DFT results

Task: estimate the B3LYP-D4/C-PCM with no outer waters result for the [Zr(C2H3O2)(OH)2(H2O)5]⁺ cation in water (dodecahedral, singlet, ligand bound by 1 carboxyl O; ligand, in any protonation state: acetate).
Answer: Zr–O(carboxyl) distance 2.191 Å, shortest distance from Zr to a coordinated hydroxide oxygen 2.014 Å, length of the longest zirconium–hydroxide bond 2.028 Å, minimum Zr–O(H2O) bond distance 2.318 Å and d_max(Zr–OH2) 2.410 Å